Calculated properties

gallium(III) nitride (GaN), interstitial Li atom paired with a Fe-on-Ga substitution, charge +1, spin 5/2, about Cs symmetry, nucleus: Ga with 4 N at 1.94 to 1.95 Å, 3.19 Å from the atom with the most spin, mean of 2 alike, the lower in isotropic coupling's size of 2 such
functional: HSE06
remark: the isotropic part lacks core polarization
⁶⁹Ga isotropic hyperfine coupling: 6.04 MHz
axial hyperfine coupling constant b of ⁶⁹Ga (with A∥ = a + 2b): 1.02 MHz

gallium(III) phosphide (GaP), antisite Ga on the P sublattice, charge -1, spin 1/2, about Cs symmetry, nucleus: Ga with 3 P at 2.35 to 2.37 Å and 1 Ga at 2.52 Å, 2.52 Å from the atom with the most spin
functional: r2SCAN on HSE06 geometries
remark: the isotropic part lacks core polarization; in a test radical the isotropic part was over 25% off the all-electron value
⁶⁹Ga isotropic hyperfine coupling: 543 MHz
axial hyperfine coupling constant b of ⁶⁹Ga (with A∥ = a + 2b): 76.1 MHz

monoclinic zirconium oxide, O vacancy paired with a Ga-on-Zr substitution, charge 0, spin 1/2, on the O site with 3 Zr at a mean 2.09 Å, about C1 symmetry, nucleus: Ga with 5 O at 1.91 to 2.10 Å, part of the defect, 4.29 Å from the atom with the most spin
functional: PBEsol on HSE06 geometries
remark: this charge is never the stable one; the isotropic part lacks core polarization
⁶⁹Ga isotropic hyperfine coupling: 644 MHz
axial hyperfine coupling constant b of ⁶⁹Ga (with A∥ = a + 2b): 12.5 MHz

indium gallium zinc oxide (InGaZnO4) [P2/m], W-on-In substitution paired with a Mg-on-Zn substitution, Ga and Zn ordered in rows, charge +1, spin 1, on the In site with 6 O at a mean 2.19 Å, about C1 symmetry, nucleus: Ga with 5 O at 1.86 to 2.16 Å, 3.6 Å from the atom with the most spin
functional: PBEsol on HSE06 geometries
remark: sensitive to the k-mesh; rough, as it's sensitive to the k-mesh; the isotropic part lacks core polarization
⁶⁹Ga isotropic hyperfine coupling: 9.49 MHz
axial hyperfine coupling constant b of ⁶⁹Ga (with A∥ = a + 2b): 0.61 MHz

theta-Al2O3 [C2/m], Ga on Al's site next to interstitial H, charge 0, spin 1/2, on the Al site with 4 O at a mean 1.77 Å, about C1 symmetry, nucleus: Ga with 4 O at 1.83 to 1.89 Å and 1 H at 1.97 Å, part of the defect, 1.97 Å from the atom with the most spin
functional: r2SCAN on HSE06 geometries
remark: this charge is never the stable one; the isotropic part lacks core polarization; in a test radical the isotropic part was over 25% off the all-electron value
⁶⁹Ga isotropic hyperfine coupling: 39.1 MHz
axial hyperfine coupling constant b of ⁶⁹Ga (with A∥ = a + 2b): 20.3 MHz

monoclinic gallia, Ti-on-Ga substitution paired with a Li-on-Ga substitution, charge +2, spin 3/2, on the Ga site with 4 O at a mean 1.84 Å and the Ga site with 6 O at a mean 2.00 Å, about Cs symmetry, nucleus: Ga with 6 O at 1.93 to 2.05 Å, 2.03 Å from the atom with the most spin, mean of 2 alike
functional: DD-PBE0 on HSE06 geometries
remark: the ground state is unsure; the isotropic part lacks core polarization
⁶⁹Ga isotropic hyperfine coupling: -20.6 MHz
axial hyperfine coupling constant b of ⁶⁹Ga (with A∥ = a + 2b): -0.24 MHz

zinc-blende Si0.5Ge0.5, interstitial H atom paired with a Ga-on-Si substitution, an ordered alloy, charge -1, spin 1/2, about Cs symmetry, nucleus: Ga with 4 Ge at 2.40 to 2.41 Å, part of the defect, 4.36 Å from the atom with the most spin
functional: PBEsol on HSE06 geometries
remark: this charge is never the stable one; probably depends on the cell's size; the isotropic part lacks core polarization
⁶⁹Ga isotropic hyperfine coupling: -0.18 MHz
axial hyperfine coupling constant b of ⁶⁹Ga (with A∥ = a + 2b): -0.63 MHz

zinc-blende GaAs [F-43m], interstitial Fe, charge +2, spin 2, about C3v symmetry, nucleus: Ga with 4 As at 2.43 to 2.52 Å and 1 Fe at 3.00 Å, 3.0 Å from the atom with the most spin, mean of 3 alike
functional: PBEsol on HSE06 geometries
remark: the isotropic part lacks core polarization
⁶⁹Ga isotropic hyperfine coupling: 6.17 MHz
axial hyperfine coupling constant b of ⁶⁹Ga (with A∥ = a + 2b): 0.22 MHz